Formula, Symmetry, Functional, Result
LaAu3Zn2, "Cmcm, orthorhombic", r2SCAN, orbital-resolved DOS at EF for La 5d (eV⁻¹ per La atom) 0.83; orbital-resolved DOS at EF for La 4f (eV⁻¹ per La atom) 0.13; orbital-resolved DOS at EF for Au 5d (eV⁻¹ per Au atom) 0.048; orbital-resolved DOS at EF for Zn 3d (eV⁻¹ per Zn atom) 0.006
K3Cr2Cl7, "I4/mmm, tetragonal", r2SCAN+U+rVV10, orbital-resolved DOS at EF for Cr 3d (eV⁻¹ per Cr atom) 0.68; orbital-resolved DOS at EF for Cl 3p (eV⁻¹ per Cl atom) 0.053
Mn2FeGeN, P4/mmm, r2SCAN, orbital-resolved DOS at EF for Mn 3d (eV⁻¹ per Mn atom) 0.35; orbital-resolved DOS at EF for Fe 3d (eV⁻¹ per Fe atom) 0.51; orbital-resolved DOS at EF for Ge 4s (eV⁻¹ per Ge atom) 0.020; orbital-resolved DOS at EF for Ge 4p (eV⁻¹ per Ge atom) 0.22; orbital-resolved DOS at EF for N 2p (eV⁻¹ per N atom) 0.084
YHfSi, "P4/nmm, tetragonal", r2SCAN, orbital-resolved DOS at EF for Y 4d (eV⁻¹ per Y atom) 0.59; orbital-resolved DOS at EF for Hf 5d (eV⁻¹ per Hf atom) 0.85; orbital-resolved DOS at EF for Si 3p (eV⁻¹ per Si atom) 0.18
BaMg2InGe, "I4mm, tetragonal", r2SCAN, orbital-resolved DOS at EF for Ba 5d (eV⁻¹ per Ba atom) 0.35; orbital-resolved DOS at EF for In 5s (eV⁻¹ per In atom) 0.020; orbital-resolved DOS at EF for In 5p (eV⁻¹ per In atom) 0.65; orbital-resolved DOS at EF for Ge 4s (eV⁻¹ per Ge atom) 0.018; orbital-resolved DOS at EF for Ge 4p (eV⁻¹ per Ge atom) 0.18
CsCl-type TiBe, -, r2SCAN, orbital-resolved DOS at EF for Ti 3d (eV⁻¹ per Ti atom) 0.40
La3NiPt8, Cm, r2SCAN, orbital-resolved DOS at EF for La 5d (eV⁻¹ per La atom) 0.43; orbital-resolved DOS at EF for La 4f (eV⁻¹ per La atom) 0.054; orbital-resolved DOS at EF for Ni 3d (eV⁻¹ per Ni atom) 0.79; orbital-resolved DOS at EF for Pt 5d (eV⁻¹ per Pt atom) 0.40
Sc4Pt3Ga, "R-3m, rhombohedral", r2SCAN, orbital-resolved DOS at EF for Sc 3d (eV⁻¹ per Sc atom) 0.56; orbital-resolved DOS at EF for Pt 5d (eV⁻¹ per Pt atom) 0.25; orbital-resolved DOS at EF for Ga 4s (eV⁻¹ per Ga atom) 0.038; orbital-resolved DOS at EF for Ga 4p (eV⁻¹ per Ga atom) 0.33
Gd3Mn2C6, "P63/m, hexagonal", r2SCAN, orbital-resolved DOS at EF for Gd 5d (eV⁻¹ per Gd atom) 0.23; orbital-resolved DOS at EF for Gd 4f (eV⁻¹ per Gd atom) 0.030; orbital-resolved DOS at EF for Mn 3d (eV⁻¹ per Mn atom) 0.39; orbital-resolved DOS at EF for C 2p (eV⁻¹ per C atom) 0.11
Mg5Ga2As6, "Pbam, orthorhombic", r2SCAN, orbital-resolved DOS at EF for Ga 4s (eV⁻¹ per Ga atom) 0.008; orbital-resolved DOS at EF for Ga 4p (eV⁻¹ per Ga atom) 0.001; orbital-resolved DOS at EF for As 4s (eV⁻¹ per As atom) 0.001; orbital-resolved DOS at EF for As 4p (eV⁻¹ per As atom) 0.029
La3Mg2Ga9, "Immm, orthorhombic", r2SCAN, orbital-resolved DOS at EF for La 5d (eV⁻¹ per La atom) 0.55; orbital-resolved DOS at EF for La 4f (eV⁻¹ per La atom) 0.075; orbital-resolved DOS at EF for Ga 4s (eV⁻¹ per Ga atom) 0.038; orbital-resolved DOS at EF for Ga 4p (eV⁻¹ per Ga atom) 0.17
Zr5In6, "Immm, orthorhombic", r2SCAN, orbital-resolved DOS at EF for Zr 4d (eV⁻¹ per Zr atom) 0.85; orbital-resolved DOS at EF for In 5s (eV⁻¹ per In atom) 0.022; orbital-resolved DOS at EF for In 5p (eV⁻¹ per In atom) 0.18
NiAlSi, "R-3m, rhombohedral", r2SCAN, orbital-resolved DOS at EF for Ni 3d (eV⁻¹ per Ni atom) 0.20; orbital-resolved DOS at EF for Al 3p (eV⁻¹ per Al atom) 0.31; orbital-resolved DOS at EF for Si 3p (eV⁻¹ per Si atom) 0.22
K3(CO3)2, "Pnnm, orthorhombic", r2SCAN, orbital-resolved DOS at EF for C 2p (eV⁻¹ per C atom) 0.00; orbital-resolved DOS at EF for O 2p (eV⁻¹ per O atom) 1.41
TiV2W, "P4/mmm, tetragonal", r2SCAN, orbital-resolved DOS at EF for Ti 3d (eV⁻¹ per Ti atom) 0.63; orbital-resolved DOS at EF for V 3d (eV⁻¹ per V atom) 0.85; orbital-resolved DOS at EF for W 5d (eV⁻¹ per W atom) 0.42
Pt5InBi, "P4/mmm, tetragonal", r2SCAN, orbital-resolved DOS at EF for Pt 5d (eV⁻¹ per Pt atom) 0.30; orbital-resolved DOS at EF for In 5s (eV⁻¹ per In atom) 0.029; orbital-resolved DOS at EF for In 5p (eV⁻¹ per In atom) 0.20; orbital-resolved DOS at EF for Bi 6s (eV⁻¹ per Bi atom) 0.094; orbital-resolved DOS at EF for Bi 6p (eV⁻¹ per Bi atom) 0.15